DFT results

DFT-PBEsol predicts that ZrTa2Ga4 in I4/mmm (remark: without LO-TO splitting) has a highest Γ-point phonon frequency of 287 cm-1.
DFT-PBEsol gives TaAlCu4 in F-43m an electronic density of states near the Fermi level (within about 0.2 eV) of 0.876 states/eV per atom, a Hill-averaged shear modulus GH of 56.47 GPa, a VRH Young's modulus of 152.9 GPa, a C11 of 225.7 GPa, a C12 of 149.6 GPa and a C44 of 73.62 GPa.
DFT (LDA) gives 2H-silver an electronic density of states near the Fermi level (within about 0.2 eV) of 0.275 states/eV per atom and an average vF of 13.54 10⁵ m/s.
DFT-PBEsol predicts that Mg2Ta2O7 in C2/m has a volume per atom of 13.5 Å3/atom.
DFT-HSE06 gives SnPS3 in R-3 (-2% uniaxial strain along [11-20]) a calculated minimum direct band gap of 2.395 eV.
r2SCAN+rVV10 predicts that In2MnZnF6 in Fm-3m (+2% biaxial strain in the (110) plane) has a calculated Eg of 2.41 eV.
PET-OMAD-S (machine-learned potential) gives hexagonal Nb₂CSi in P6₃/mmc a lowest ω_opt(Γ) (< 0 if imaginary) of 104.7 cm-1.
r2SCAN+rVV10 gives cubic LiLuPdSn in F4̄3m a volume per atom of 17.9 Å3/atom.
DFT-HSE06 predicts that monoclinic K₂Li₂PtO₄ in C2/m has an E_f of -1.35 eV/atom.
DFT-r2SCAN gives tetragonal Na₂LiTaS₄ in P4̄2m (remark: without LO-TO splitting) a highest Γ-point phonon frequency of 444 cm-1.
DFT-PBEsol gives hexagonal Hf₄GaPC₂ in P6̄m2 a calculated Eg of 0.00 eV.
OFR2 predicts that hexagonal Zr₂S in P6₃/mmc (-0.75% uniaxial strain along [0001]) has a volume per atom of 20.0 Å3/atom.
PET-OMat-S (machine-learned potential) predicts that HfTi2SiC4 in P3m1 has an E_f of -0.18 eV/atom.
LDA (VWN) predicts that Cu3Au-type MnNi₃ has an electronic density of states near the Fermi level (within about 0.2 eV) of 1.287 states/eV per atom, an average vF of 2.177 10⁵ m/s, an electron spin polarization in an energy window around EF of 15.66 % and a largest local spin magnetic moment μ_spin of 2.962 Bohr magnetons. When it is measured, the ordered moment is 3.18 μB (powder, for Mn, ordered, W = 0.905, neutron diffraction).
DFT-PBEsol gives monoclinic ordered CdS₀.₇₅Te₀.₂₅ in Pm a calculated Eg of 0.31 eV.
r2SCAN+SOC gives monoclinic Li₂ThSnSe₄ in P2/m a calculated Eg of 1.10 eV.
HSE03 gives Al5InAs6 in P-31m a calculated Eg of 0.00 eV.
BEEF-vdW gives tetragonal InAl₅ in P4/mmm a volume per atom of 18.2 Å3/atom.
PET-OMAD-S+D3(BJ) (machine-learned potential) predicts that triclinic In₂Ga₄NP₄As in P1 (-1% biaxial strain in the (100) plane) has a volume per atom of 19.6 Å3/atom.
DFT-r2SCAN gives monoclinic BaP₄ in P2₁/c a volume per atom of 27.8 Å3/atom.
DFT-HSE06 gives Bi2Pd in I4/mmm an E_f of -0.30 eV/atom.
DFT (LDA) predicts that monoclinic Fe₂O₅ in C2/m (on the lattice of Ru2O5) has a magnetic moment of 0.65 μ_B/atom.
rigid-ion Morse (force field) gives SrLi2O2 in I41/amd a C44 of 20.19 GPa, a Hill-averaged Poisson ratio of 0.304, a speed of sound (longitudinal, polycrystalline) of 5.513 km s⁻¹, a transverse elastic wave velocity in the polycrystal of 2.924 km s⁻¹ and a Debye temperature derived from elastic moduli of 404.9 K.
DFT-r2SCAN predicts that ilmenite-type lithium niobate in R3̄ (+1% biaxial strain in the (11-20) plane) has a strain energy per atom of 1.066 meV per atom and a mean in-plane stress σ∥ (positive = tensile) of 1.508 GPa.
DFT-r2SCAN predicts that Mg3ZnNi2In3 in P-62m (remark: doubtful: the k-mesh, or the interpolation on it, may be too coarse) has a cell parameter a of 7.500 Å and a c-axis length of 3.213 Å.
DFT-r2SCAN gives tetragonal RuNi₂Zn₃ in P4/mmm a volume per atom of 12.2 Å3/atom.
evGW0@r2SCAN gives monoclinic Al₂Se₂S in Cm a calculated minimum direct band gap of 3.731 eV.
DFT-r2SCAN predicts that orthorhombic Li₂TaNbO₆ in Amm2 (+1% biaxial strain in the (001) plane) (remark: without LO-TO splitting) has a highest Γ-point phonon frequency of 887 cm-1.
DFT-r2SCAN predicts that trigonal Pb₆GeSn₅ in P3m1 has a volume per atom of 37.4 Å3/atom.
DFT-HSE06 gives tetragonal ordered In₀.₇₅Ga₀.₂₅Bi in P4̄m2 a lowest ω_opt(Γ) (< 0 if imaginary) of 25.52 cm-1.
MACE-MPA-0 (machine-learned potential) predicts that CsCl-type NiMn (+4.5% uniaxial strain along [111], other dimensions held) has a lowest ω_opt(Γ) (< 0 if imaginary) of 183.7 cm-1.
DFT-PBEsol predicts that Zr2Si in I4/mcm has an electronic density of states near the Fermi level (within about 0.2 eV) of 0.544 states/eV per atom, an intraband plasma frequency ωp (isotropic average) of 3.544 eV, an in-plane Drude plasma frequency of 2.858 eV, a Drude plasma frequency for light polarized along c of 4.620 eV, a direction-averaged ρλ of 18.72 10⁻¹⁶ Ω m² and a ρ0λ within the basal plane of 26.11 10⁻¹⁶ Ω m².